Calculated properties

At the GGA-PBEsol level, TiHfN₂ (P4/mmm, No. 123) (with the lattice vectors of HfZrN₂) shows a mean nearest-neighbor separation of 2.261 angstrom and a ⟨d_NN⟩ (Ti site, 6-fold coordination) of 2.262 angstrom.